DFT results

Crystal & Symmetry & Functional & Volume [Å^3/atom] \\
\hline
Mo3Co2Ni & P-6m2 & DFT (r2SCAN) & 13.1 \\